Task: estimate the r2SCAN+D3 result for amorphous Se0.71Si0.16Ge0.13 (remark: a learned potential made the glass).
Answer: ΔE_form -0.257 eV per atom

Q: What does r2SCAN meta-GGA give for amorphous Si0.61Ta0.18Al0.16Ti0.05Ox (remark: a learned potential made the glass)?
A: The ΔE_form is -2.955 eV per atom.

Task: estimate the r2SCAN+D3 result for amorphous Te0.58Ge0.32As0.1 (remark: a learned potential made the glass).
Answer: ΔE_form 0.064 eV per atom

Task: estimate the r2SCAN meta-GGA result for amorphous Si60Y40 oxynitride with 36% N (remark: a learned potential made the glass).
Answer: ΔE_form -2.562 eV per atom

Task: estimate the r2SCAN meta-GGA result for amorphous Si48Y31La13Ti8 oxynitride with 32% N (remark: a learned potential made the glass).
Answer: ΔE_form -2.692 eV per atom

Task: estimate the r2SCAN meta-GGA result for amorphous La0.65Si0.35Ox (remark: a learned potential made the glass).
Answer: ΔE_form -3.472 eV per atom

Task: estimate the r2SCAN+D3 result for amorphous Sb9Ge8Ga5Se78 (remark: a learned potential made the glass).
Answer: ΔE_form -0.118 eV per atom

Task: estimate the r2SCAN meta-GGA result for amorphous Mg55Si32Al13 oxide (remark: a learned potential made the glass).
Answer: ΔE_form -2.940 eV per atom